Computed values

Within r²SCAN+U, Ni(VO)2(PO4)2·4H2O in No. 87 is found to have a formation energy of -1.81 eV per atom.
ZnIn2Se3S in No. 1 was studied in DFT-r2SCAN, where its band gap's slope at 300 K (by vibrations at a fixed lattice) equals -0.53 meV/K, its band gap's zero point shift (by vibrations at a fixed lattice) equals -73 meV and its band gap's shift at 300 K (by vibrations at a fixed lattice) equals -194 meV.